CsHg2P (I41/amd) by MACE-MPA-0 (machine-learned potential) (remark: doubtful: it relaxed to a cell whose proportions differ from the given one's by over 8%) → volume 47 Å³/atom
Ca3SiO5 (I4/mcm) by MACE-MPA-0 (machine-learned potential) → elastic constant C44 65.30 GPa, Poisson's ratio (Hill average) 0.248, longitudinal speed of sound in a polycrystal 7.201 km/s, transverse speed of sound in a polycrystal 4.167 km/s, elastic Debye temperature 590.8 K
GaSeF (C2/m) by SevenNet-0+D3(BJ) (machine-learned potential) → formation energy -1.4 eV/atom
SnNiIn2 (P3m1) by PET-OMat-S (machine-learned potential) (remark: without LO-TO splitting) → highest zone-center phonon 195 cm-1
HfTi2Fe3Rh3Ga3 (Imm2) by DFT-HSE06 (remark: doubtful) → theoretical smallest direct gap 0.865 eV
Fe5Ge (P-3m1) by PET-OMat-S (machine-learned potential) → bulk modulus 139 GPa
Nb4CoPt3Si4 (Pm) by DFT-r2SCAN → volume 15 Å³/atom
Cu3AgNb4O12 (P1), P = 2.5 GPa by DFT-r2SCAN → longest distance from O to its first shell of neighbours 2.231 Å, change in volume -1.343 %
Ni6Al5Ge (Cmmm) by r2SCAN+rVV10 → formation energy -0.6 eV/atom
Mg4CuGa (I422), +0.8% biaxial strain in the (110) plane by DFT-PBEsol (remark: doubtful) → energy relative to the unstrained cell 0.608 meV/atom
Sc2FeSn4Ge2 (I4/mmm) by DFT-PBEsol → formation energy -0.2 eV/atom
Ta3Ni4 (I4/mmm) by PET-OMat-S (machine-learned potential) (remark: without LO-TO splitting) → highest zone-center phonon 240 cm-1
Ba2PtNiZn6 (Fm-3m) by DFT-r2SCAN → volume 22 Å³/atom
Si9C7 (P3m1) by r2SCAN+rVV10 (remark: doubtful: the cell's symmetry or starting geometry may have kept it from a lower structure) → volume 11 Å³/atom
Co5Ga3 (Cmmm) by DFT-PBEsol → density of states within about 0.2 eV of the Fermi level 1.081 states/eV per atom, spin polarisation near the Fermi level -40.53 %, largest spin moment on one atom 1.653 μB
AlN (Fm-3m), -3% uniaxial strain parallel to [110] by DFT-HSE06 → theoretical band gap 6.0 eV [observed: unstrained AlN (wurtzite, P63mc): band gap 6.2 eV (298 K)]